Computed values

SrAgP (P6₃/mmc) (temperature: 300) was studied in Boltzmann equation in PET-MAD, on a structure that the potential relaxed and DFT didn't, where its fractional contribution of the wave-like channel to κph at T = 300 K from the BTE using a machine-learning potential (MLP) equals 2 %, its fractional four-phonon scattering rate Γ4/Γ_tot of heat-carrying phonons at 300 K from the Boltzmann transport equation (BTE) using an ML interatomic potential equals 12 % and its Λ50 at 300 K (phonon BTE, MLIP) equals 16.5 nm.
Within Boltzmann equation in PET-MAD, on a structure that the potential relaxed and DFT didn't, KCdAs (P6₃/mmc) (temperature: 300) is found to have a fractional contribution of the wave-like channel to κph at T = 300 K from the BTE using a machine-learning potential (MLP) of 3 %, a fractional four-phonon scattering rate Γ4/Γ_tot of heat-carrying phonons at 300 K from the Boltzmann transport equation (BTE) using an ML interatomic potential of 15 % and a Λ50 at 300 K (phonon BTE, MLIP) of 22.2 nm.
Within Boltzmann equation in PET-MAD, on a structure that the potential relaxed and DFT didn't, WO₃ (Pnma) (temperature: 300) is found to have a fractional contribution of the wave-like channel to κph at T = 300 K from the BTE using a machine-learning potential (MLP) of 5 %, a fractional four-phonon scattering rate Γ4/Γ_tot of heat-carrying phonons at 300 K from the Boltzmann transport equation (BTE) using an ML interatomic potential of 12 % and a Λ50 at 300 K (phonon BTE, MLIP) of 14.5 nm.
tetragonal BiOCl (P4/nmm) (temperature: 300) was studied in Boltzmann equation in PET-MAD, on a structure that the potential relaxed and DFT didn't, where its fractional contribution of the wave-like channel to κph at T = 300 K from the BTE using a machine-learning potential (MLP) equals 6 %, its fractional four-phonon scattering rate Γ4/Γ_tot of heat-carrying phonons at 300 K from the Boltzmann transport equation (BTE) using an ML interatomic potential equals 13 % and its Λ50 at 300 K (phonon BTE, MLIP) equals 10.9 nm.
Within Boltzmann equation in PET-MAD, on a structure that the potential relaxed and DFT didn't, CaLa₂ZrO₆ (R3) (temperature: 300) is found to have a fractional contribution of the wave-like channel to κph at T = 300 K from the BTE using a machine-learning potential (MLP) of 8 %, a fractional four-phonon scattering rate Γ4/Γ_tot of heat-carrying phonons at 300 K from the Boltzmann transport equation (BTE) using an ML interatomic potential of 4 % and a Λ50 at 300 K (phonon BTE, MLIP) of 65.2 nm.
Within Boltzmann equation in PET-MAD, on a structure that the potential relaxed and DFT didn't, LaYO₃ (Cm) (temperature: 300) is found to have a fractional contribution of the wave-like channel to κph at T = 300 K from the BTE using a machine-learning potential (MLP) of 16 %, a fractional four-phonon scattering rate Γ4/Γ_tot of heat-carrying phonons at 300 K from the Boltzmann transport equation (BTE) using an ML interatomic potential of 8 %, a Λ50 at 300 K (phonon BTE, MLIP) of 23.9 nm, a phonon thermal conductivity along a at 300 K from the BTE with MLIP force constants of 3.26 W m⁻¹ K⁻¹, a MLIP-based phonon thermal conductivity in the b direction at 300 K from Boltzmann transport theory of 3.88 W m⁻¹ K⁻¹ and a c-axis phonon thermal conductivity κph at T = 300 K (Boltzmann transport equation, MLFF) of 3.08 W m⁻¹ K⁻¹.
Within Boltzmann equation in PET-MAD, on a structure that the potential relaxed and DFT didn't, Na2Ti2TeO8 (C2/m) (temperature: 300) is found to have a fractional contribution of the wave-like channel to κph at T = 300 K from the BTE using a machine-learning potential (MLP) of 8 %, a fractional four-phonon scattering rate Γ4/Γ_tot of heat-carrying phonons at 300 K from the Boltzmann transport equation (BTE) using an ML interatomic potential of 8 % and a Λ50 at 300 K (phonon BTE, MLIP) of 17.7 nm.